Q: What does r²SCAN (VASP) give for Tl on Ga's site at the coherent twin boundary on (111) in GaAs (F-43m) (a rotation twin, charge 0) (remark: not checked against measurements)?
A: The segregation energy at the site closest to the fault plane (negative = bound) is -0.035 eV.

Q: What does r²SCAN-D4//ωB97X-D3(BJ) give for the gas-phase dissociation HfF3(NH3) → HfF2(NH3) + F (remark: not checked against measurements; the spin-orbit correction may lower a closed shell slightly too much)?
A: The BDE(0 K) is 6.89 eV.

Task: estimate the RPBE result for a single Cu adatom on fcc Co(100).
Answer: minimum adatom–Co distance at the TS of the lowest-barrier hop 2.37 Å, Δz from the clean surface's topmost atom, at the saddle point of the hop with the lowest activation energy 1.95 Å, net Bader charge at the saddle point of the lowest-energy hopping path -0.04 e and unsigned Hirshfeld spin moment of the adatom in the transition state for the easiest hop 0.06 μ_B

Q: What does r²SCAN give for a hole-induced peroxide defect (self-trapped holes, net charge +2) in amorphous In-Ga-Zn oxide of atomic ratio In:Ga:Zn = 1:2:1 (on atoms within a few Å of an O site at the top of the valence band, originally bonded to Ga at 1.92 Å, Zn at 1.92 Å, Zn at 1.95 Å, In at 2.41 Å) (remark: a learned potential made the glass; not checked against measurements, and a related check on crystals missed; a single hole may be bound too weakly; one site in one model; includes a lasting rearrangement of the glass)?
A: The effective Hubbard correlation energy U of the defect is -0.23 eV.